- wurtzite Al0.75Sc0.25N alloyed with B at 4.17% of the cation sites, cell and ions relaxed to zero stress, one Al34Sc12B2N48 SQS cell, single ferroelectric domain: DFT-LDA (remark: the same calculation in r2SCAN+rVV10 missed its lab check) piezoelectric strain coefficient d33 19.3 pm/V, piezoelectric strain coefficient d31 -7.1 pm/V, piezoelectric strain coefficient d15 -2.5 pm/V, effective d33,f of a film clamped by its substrate, along c 10.85 pm/V
- charge-compensated Mo-doped polar orthorhombic Hf0.5Zr0.5O2 (Pca2_1) with Mo on 12.5% and vacancies on 6.25% of the cation sites, no applied stress, random alloy modelled by one Zr14Hf12Mo4O64 SQS, single-domain, axis convention: 1 the longest axis, 3 parallel to P on the fluorite-referenced branch: DFT-LDA (remark: not checked against measurements; uncertain, as one strain is very soft; functionals disagree widely) piezoelectric strain coefficient d33 -9.2 pm/V
- polar orthorhombic (Pca21) HfO2 with Nd on 6.25% of the cation sites and compensating vacancies on 1.56% of the O sites, no applied stress, random alloy modelled by one Hf30Nd2O63 SQS, single-domain, axis convention: 1 the longest axis, 3 parallel to P on the fluorite-referenced branch: r2SCAN+rVV10 (remark: not checked against measurements) piezoelectric strain coefficient d33 -2.5 pm/V, piezoelectric strain coefficient d31 -2.5 pm/V, piezoelectric strain coefficient d32 -2.2 pm/V, piezoelectric strain coefficient d15 -2.9 pm/V, piezoelectric strain coefficient d24 6.5 pm/V, effective d33,f of a film clamped by its substrate, along c -4.00 pm/V
- ZrO2 (polar orthorhombic, Pca2_1) co-doped with Al on 6.25% and Si on 3.12% of cation sites, with charge-compensating vacancies on 1.56% of the O sublattice, no applied stress, random alloy modelled by one Zr29Al2SiO63 SQS, single-domain, axis convention: 1 the longest axis, 3 parallel to P on the fluorite-referenced branch: DFT-LDA (remark: not checked against measurements; the polar phase is strongly distorted) piezoelectric strain coefficient d33 -3.8 pm/V, piezoelectric strain coefficient d31 1.6 pm/V, piezoelectric strain coefficient d32 -6.0 pm/V, piezoelectric strain coefficient d15 -7.4 pm/V, piezoelectric strain coefficient d24 15.9 pm/V, effective d33,f of a film clamped by its substrate, along c -5.47 pm/V
- wurtzite Al0.67Sc0.33N alloyed with Y at 2.08% of the cation sites, cell and ions relaxed to zero stress, one Al31Sc16YN48 SQS cell, single ferroelectric domain: DFT-LDA (remark: the same calculation in r2SCAN+rVV10 missed its lab check) piezoelectric strain coefficient d33 35.5 pm/V, piezoelectric strain coefficient d31 -12.6 pm/V, piezoelectric strain coefficient d15 -2.7 pm/V, effective d33,f of a film clamped by its substrate, along c 15.85 pm/V
- magnesium- and hafnium-codoped wurtzite GaN, with 12.5% and 12.5% of cation sites occupied, respectively, cell and ions relaxed to zero stress, one Ga36Mg6Hf6N48 SQS cell, single ferroelectric domain: DFT-LDA (remark: the same calculation in r2SCAN+rVV10 missed its lab check) piezoelectric strain coefficient d33 8.9 pm/V, piezoelectric strain coefficient d31 -3.6 pm/V, piezoelectric strain coefficient d15 -3.6 pm/V, effective d33,f of a film clamped by its substrate, along c 5.83 pm/V
- wurtzite Ga0.75Sc0.25N alloyed with La at 12.5% of the cation sites, cell and ions relaxed to zero stress, one Ga30Sc12La6N48 SQS cell, single ferroelectric domain: r²SCAN (remark: the same calculation in r2SCAN+rVV10 missed its lab check) piezoelectric strain coefficient d33 15.1 pm/V, piezoelectric strain coefficient d31 -6.3 pm/V, piezoelectric strain coefficient d15 -5.4 pm/V, effective d33,f of a film clamped by its substrate, along c 8.55 pm/V
- Y-doped wurtzite Zn0.67Mg0.33O with Y on 4.17% of cation sites and charge-compensating vacancies on 2.08% of cation sites, cell and ions relaxed to zero stress, one Zn29Mg16Y2O48 SQS cell, single ferroelectric domain: DFT-LDA (remark: the same calculation in r2SCAN+rVV10 missed its lab check) piezoelectric strain coefficient d33 20.3 pm/V, piezoelectric strain coefficient d31 -8.5 pm/V, piezoelectric strain coefficient d15 -10.0 pm/V, effective d33,f of a film clamped by its substrate, along c 9.83 pm/V